First-principles data

NaNCO [No. 63] (at 8 GPa) was studied in HSE06+D3 (remark: doubtful), where its hole mass (harmonic mean over directions) equals 2.933 m_e. Within DFT (LDA), Ti3Mo2Al [No. 123] (at 4 GPa) is found to have a density of states within about 0.2 eV of the Fermi level of 0.998 states/eV per atom. Ni2Co4Al3 [P-3m1] (on the lattice of Ti2Co4Al3) was studied in vdW-DF-cx+SOC, where its net moment equals 0.59 μB per atom. Within HISS, Ta5Au [No. 12] is found to have a volume of 17.8 Å³ per atom. PdHBr6 [C2/m] was studied in rev-vdW-DF2, where its density of states within about 0.2 eV of the Fermi level equals 0.858 states/eV per atom. MnZnF4 [No. 15] was studied in SOGGA11 (remark: doubtful: it includes the strain energy of another functional's geometry), where its energy of formation equals -1.91 eV per atom. Mg2ZrMnN4 [No. 10] (on the lattice of Mg2ZrTiN4) was studied in DFT-HSE06, where its calculated band gap equals 0.63 eV. Zr5In [No. 65] was studied in DFT-PBEsol, where its energy of formation equals -0.18 eV per atom.